| Crystal | Symmetry | Method | Vibrational contribution to the free energy at 50 K [meV atom⁻¹] | Vibrational contribution to the free energy at 100 K [meV atom⁻¹] | Vibrational contribution to the free energy at 200 K [meV atom⁻¹] | Vibrational contribution to the free energy at 298 K [meV atom⁻¹] | Vibrational contribution to the free energy at 600 K [meV atom⁻¹] | Vibrational contribution to the free energy at 1000 K [meV atom⁻¹] |
|---|---|---|---|---|---|---|---|---|
| CaRu2Ge2 | I4/mmm | r²SCAN | 34 | 31 | 15 | -13 | -138 | -364 |